Computed values

Calculations on C12H16Cl2O3S in P-1 with r2SCAN+rVV10 yield a nearest neighbours (C–H) of 1.08 Å, a nearest neighbours (C–C) of 1.38 Å, a nearest neighbours (O–S) of 1.43 Å, a nearest neighbours (C–O) of 1.47 Å and a nearest neighbours (C–Cl) of 1.81 Å.
Calculations on MgPd12Ga3 in P4/mmm with r²SCAN yield an electrons per atom (filled shells, Pd 4d) of 9.3, a band centre from the Fermi level (filled shells, Pd 4d) of -2.66 eV, an electrons per atom (filled shells, Ga 4s) of 1.2, a band centre from the Fermi level (filled shells, Ga 4s) of -6.46 eV, an electrons per atom (filled shells, Ga 4p) of 2.0 and a band centre from the Fermi level (filled shells, Ga 4p) of -3.83 eV.